Computed values

[HSE06 hybrid DFT] K₂TlAlO₄ (No. 82): calculated VBM–CBM gap = 3.34 eV
[r²SCAN+rVV10] Na₂PbReCl₈ (No. 10): calculated VBM–CBM gap = 1.56 eV
[r²SCAN+rVV10] BaGeSe₃ (No. 64): calculated VBM–CBM gap = 1.20 eV
[HSE06 hybrid DFT] SrAg₆Si₂ (No. 123): calculated VBM–CBM gap = 0.00 eV
[HSE06 hybrid DFT] CsTaSBr4 (C2): calculated VBM–CBM gap = 3.07 eV
[HSE06 hybrid DFT] Sr4SnO6 (R-3c): calculated VBM–CBM gap = 4.69 eV
[HSE06 hybrid DFT] KPaV2O8 (P-3m1): calculated VBM–CBM gap = 4.69 eV
[r2SCAN meta-GGA] Hf₃NbZn₂ (No. 123): calculated VBM–CBM gap = 0.00 eV